Calculated properties

* CdZn<sub>4</sub>Se<sub>5</sub> (space group R3m): r2SCAN + SOC thermoelectric power of the undoped crystal at 600 K with density-of-states scattering -1078 μV/K
* BiGaS3 (space group Ama2): HSE06 + SOC thermoelectric power of the undoped crystal at 900 K with density-of-states scattering -996 μV/K
* InS (indium(II) sulfide) (space group P-6m2): r2SCAN + SOC thermoelectric power of the undoped crystal at 600 K with density-of-states scattering -995 μV/K
* Sr<sub>2</sub>Ag<sub>2</sub>ZrS<sub>5</sub> (space group C2/m): r2SCAN + SOC (remark: The undoped crystal's own electrons and holes change the coefficient by 10 μV/K or more up to 10¹⁸ per cm³ at 600 K and up to 10¹⁹ at 900 K, and the second set's often at heavier doping and lower temperature too. Those values, of which some even have their sign reversed, hang on the gap, and on giving electrons and holes the same relaxation time. r2SCAN usually makes a gap too narrow. HSE06 gives these bands a gap of 1.16 eV) thermoelectric power of the undoped crystal at 600 K with density-of-states scattering -18 μV/K
* GaS (gallium monosulfide) (space group P-6m2): r2SCAN + SOC thermoelectric power of the undoped crystal at 900 K with density-of-states scattering 538 μV/K
* Ba<sub>5</sub>Sb<sub>3</sub>F (space group I4/mcm): r2SCAN + SOC (remark: The undoped crystal's own electrons and holes change the coefficient by 10 μV/K or more up to 10¹⁸ per cm³ at 900 K, and the second set's often at heavier doping and lower temperature too. Those values hang on the gap, and on giving electrons and holes the same relaxation time. r2SCAN usually makes a gap too narrow. HSE06 gives these bands a gap of 0.95 eV) thermoelectric power of the undoped crystal at 600 K with density-of-states scattering -13 μV/K
* BaCuSF (barium copper sulfide fluoride) (space group P4/nmm): r2SCAN + SOC thermoelectric power of the undoped crystal at 900 K with density-of-states scattering -1013 μV/K
* Ba<sub>3</sub>Ta<sub>2</sub>S<sub>8</sub> (space group P2/m): HSE06 + SOC thermoelectric power of the undoped crystal at 600 K with density-of-states scattering -798 μV/K
* YTa<sub>3</sub>N<sub>6</sub> (space group P2<sub>1</sub>/m): HSE06 + SOC thermoelectric power of the undoped crystal at 600 K with density-of-states scattering -278 μV/K
* Sc<sub>2</sub>Rh<sub>5</sub>GeB<sub>2</sub> (space group P4/mbm): HSE06 + SOC thermoelectric power of the undoped crystal at 300 K with density-of-states scattering -4 μV/K
* TiCoRuAl (space group F-43m): HSE06 + SOC thermoelectric power of the undoped crystal at 600 K with density-of-states scattering 604 μV/K, thermoelectric power of the undoped crystal at 900 K with density-of-states scattering 410 μV/K
* Ba<sub>3</sub>Ca<sub>2</sub>Si<sub>2</sub>N<sub>6</sub> (space group C2/c): r2SCAN + SOC thermoelectric power of the undoped crystal at 900 K with density-of-states scattering -1074 μV/K